Computed values

tetragonal SrMgPd₂Ga [I-4m2] / PBEsol / formation energy -0.62 eV per atom
tetragonal CaTi₂Ir₂ [I4/mmm] / PBEsol / lowest optical phonon at the zone centre (negative if imaginary) 109.5 cm⁻¹ / resistivity from phonons at 300 K (in the basal plane) 37.60 μΩ cm / resistivity from phonons at 300 K (along c) 30.71 μΩ cm / electron-phonon coupling constant λ 0.320 / electrons' mean free path at 300 K 5.213 nm
BaTiN2 [I-42d] / SevenNet-0+D3(BJ) (machine-learned potential) / formation energy -1.37 eV per atom
tetragonal HgCN₂ [I-42d] / PBEsol / lowest optical phonon at the zone centre (negative if imaginary) 18.58 cm⁻¹ / mean electronic relative permittivity 4.690 / long-wavelength refractive index (mean over directions) 2.166 / birefringence (extraordinary less ordinary index) 0.832